Calculated properties

DFT (PBEsol) run on WMo₂C₃ (space group #187) finished: E_form = -0.23 eV per atom
r2SCAN meta-GGA run on AuIn₄ (space group #139) finished: E_form = -0.06 eV per atom
DFT (PBE) run on BaCaZr₂O₆ (space group #123) finished: E_form = -3.24 eV per atom
r2SCAN+D3(BJ)-ATM run on InGaTe2 (space group P-6m2) finished: E_form = -0.42 eV per atom
DFT (PBEsol) run on CuGaAl (space group Pmmm) finished: E_form = -0.01 eV per atom
DFT (PBE) run on BaTaNb2O6 (space group Cm) finished: E_form = -2.28 eV per atom
optB88-vdW run on NbW₂Ge₃Si₃ (space group #107) finished: E_form = -0.08 eV per atom
DFT-LDA run on FeCrSiGe (space group #4) (remark: doubtful: it includes the strain energy of another functional's geometry) finished: E_form = -0.22 eV per atom
DFT (PBE) run on Li₄InVO₆ (space group #8) finished: E_form = -2.05 eV per atom
PET-OMAD-S (machine-learned potential) run on Li₂IrCd (space group #216) finished: E_form = -0.04 eV per atom
rev-vdW-DF2 run on FePO3 (space group C2/m) (remark: not the ground state) finished: E_form = -1.51 eV per atom
PBE+D3(BJ) run on NbWS₄ (space group #187) finished: E_form = -1.04 eV per atom
DFT (PBE) run on BiNbO4 (space group Pnna) finished: E_form = -2.11 eV per atom
PET-OMat-S (machine-learned potential) run on WFe (space group Cmmm) finished: E_form = 0.16 eV per atom
SevenNet-0 (machine-learned potential) run on KPbAs (space group #131) finished: E_form = 0.02 eV per atom
r2SCAN meta-GGA run on In₅Sn (space group #155) finished: E_form = 0.06 eV per atom
vdW-DF run on SnMoTe₄ (space group #10) finished: E_form = -0.04 eV per atom
r2SCAN+D3(BJ) run on ordered GaP₀.₄As₀.₆ (space group #44) (remark: doubtful: it includes the strain energy of another functional's geometry) finished: E_form = -0.46 eV per atom
DFT (PBE) run on VNi5Cd2C2 (space group P4/mbm) finished: E_form = 0.29 eV per atom
DFT-LDA run on MoP (space group #194) (remark: doubtful: it includes the strain energy of another functional's geometry) finished: E_form = -0.70 eV per atom
PET-OMat-S (machine-learned potential) run on ordered Ta₀.₅Nb₀.₅W (space group #12) finished: E_form = -0.04 eV per atom
DFT (PBE) run on cubic TiO₂ (space group #225) finished: E_form = -2.73 eV per atom; vs expt.: TiO2 (rutile, P42/mnm): formation enthalpy -3.252 eV/atom (298 K)
MACE-MPA-0 (machine-learned potential) run on MnCo₃PbGa₃ (space group #146) (remark: doubtful: it relaxed to a cell whose proportions differ from the given one's by over 8%) finished: E_form = 0.00 eV per atom
PET-OMat-S (machine-learned potential) run on PdSi (space group #221) finished: E_form = -0.28 eV per atom; vs expt.: PdSi (Pnma): formation enthalpy -57.7 kJ/mol (298 K)
PBE+U run on Eu4PrB3O10 (space group Cm) finished: E_form = -3.28 eV per atom
DFT (PBEsol) run on CdTa₂O₆ (space group #136) finished: E_form = -2.50 eV per atom
r2SCAN+D3(BJ)+SOC run on Ti₃S₂Se₄ (space group #164) (remark: doubtful: it includes the strain energy of another functional's geometry) finished: E_form = -1.39 eV per atom
MACE-MPA-0 (machine-learned potential) run on InAlPAs (space group R3m) finished: E_form = -0.34 eV per atom
PET-OMAD-S (machine-learned potential) run on Ge2SSe (space group R-3m) finished: E_form = -0.26 eV per atom
revPBE run on PbCdS₂ (space group #160) finished: E_form = -0.46 eV per atom
DFT (PBEsol) run on ZrTaW₂Mo₄ (space group #166) finished: E_form = -0.09 eV per atom
DFT (PBE) run on ordered Ta₀.₅Nb₀.₅P (space group #8) finished: E_form = -1.00 eV per atom